DFT results

Calculations on a surface Si atom (bonded to 3 O, and to F of the adsorbate; 2.3 Å below the adsorbate-free surface's top heavy atom) beside reacted XeF2 (split into CH3FXe (with CH3 from the slab, with no bond to the surface) and F (on Si)) on (101) face of alpha-cristobalite (SiO2) bearing 4.9 silicon-bonded CH3 groups per square nanometer (coverage 0.61 per nm²) with r²SCAN on r²SCAN+rVV10 geometries (remark: other products may be lower) yield a Bader charge of Si (ground state) of 3.24 e and a Bader charge of Si (with the core hole, counting its charge) of 3.54 e. With r²SCAN on r²SCAN+rVV10 geometries, we obtain for a Si atom (in SiH3; bonded to 3 H, and to Si of the surface) of reacted Si2H6 (split into ClH3Si (with Cl from the slab, with no bond to the surface) and SiH3 (on Si)) on (2×1)-reconstructed Si(100) surface with each dimer atom capped by one Cl (coverage 0.85 per nm²) (remark: other products may be lower) a Bader charge of Si (ground state) of 2.13 e, a Bader charge of Si (with the core hole, counting its charge) of 0.86 e and an adsorbate's gain of Bader electrons with the core hole (which overstates the charge transfer) of 1.04. Calculations on O on N's site next to interstitial O in β-Si3N4 (P63/m) (charge -3, on the N site with 3 Si at 1.73 to 1.74 Å) with DFT-r2SCAN yield a Bader charge of Si (one atom 1.3 Å from the defect's centre) of 2.96 e, a Bader charge of Si (one atom 1.4 Å from the defect's centre) of 3.12 e, a Bader charge of Si (one atom 2.2 Å from the defect's centre) of 1.79 e, a Bader charge of N (one atom 2.6 Å from the defect's centre) of -2.26 e, a Bader charge of N (mean over 2 atoms 2.7 Å from the defect's centre) of -2.30 e and a Bader charge of N (one atom 2.8 Å from the defect's centre) of -2.26 e. Calculations on the F-B pair (F_C–B_C) in 4H-silicon carbide (P63mc) (4H polytype, charge +2, on the C site with 4 Si at 1.89 Å and the C site with 4 Si at 1.88 to 1.90 Å) with DFT-r2SCAN yield a Bader charge of Si (one atom 3.4 Å from the defect's centre) of 2.55 e, a Bader charge of C (one atom 3.8 Å from the defect's centre) of -2.73 e, a Bader charge of C (mean over 2 atoms 4.0 Å from the defect's centre) of -2.72 e and a Bader charge of C (mean over 2 atoms 4.3 Å from the defect's centre) of -2.73 e.